formula	symmetry	theory	mean distance between the oxygen site and the 3 closest atoms [Å]
Rb2CaThO4	P2/m, monoclinic	DFT (r2SCAN)	2.395